Calculated properties

BaZrO3 perovskite (2 In_Zr + 1 O vacancy per 8 f.u.), lowest-energy ordering found, stress-free Pmm2 structure
functional: r²SCAN+rVV10
remark: not checked against measurements; its symmetry isn't settled
O-projected weight of the valence band edge: 0.90
In-projected weight of the valence band edge: 0.08
indium character of the conduction-band-edge states: 0.40
oxygen character of the conduction-band-edge states: 0.38
zirconium character of the conduction-band-edge states: 0.14
barium character of the conduction-band-edge states: 0.08

rs-CaO (16-f.u. supercell, 1 Ca replaced with Sr), stress-free, space group Im-3m
functional: r²SCAN+rVV10
remark: not checked against measurements
O-projected weight of the valence band edge: 0.98
calcium character of the conduction-band-edge states: 0.90
strontium character of the conduction-band-edge states: 0.08

rock-salt MgO with 4 Sc for Mg and 2 Mg vacancies per 16 formula units, lowest-energy configuration in the search, zero-stress geometry, symmetry C2/m
functional: r²SCAN+rVV10
remark: not checked against measurements
O-projected weight of the valence band edge: 0.97
scandium character of the conduction-band-edge states: 0.86
oxygen character of the conduction-band-edge states: 0.12

8-formula-unit KTaO3 perovskite supercell with 6 Na substituted for K, single SQS, zero stress, space group P42mc
functional: r²SCAN+rVV10
remark: not checked against measurements
O-projected weight of the valence band edge: 0.99
tantalum character of the conduction-band-edge states: 0.96